Computed values

With DFT (r2SCAN), we obtain for a Zn atom (bonded to 4 O; 3.91 Å from the defect) at an O vacancy (charge 0; the missing O was bonded to 2 In and 1 Ga; nearest metals In at 1.7 Å, In at 1.8 Å, Ga at 2.2 Å, Ga at 2.9 Å and In at 3.4 Å) in low-density amorphous InGaZnO₄ (5.24 g/cm³) (remark: such values missed their lab check; a learned potential made the glass) a ⁶⁷Zn quadrupolar coupling constant C_Q of 28.1 MHz and an electric field gradient asymmetry parameter of 0.72.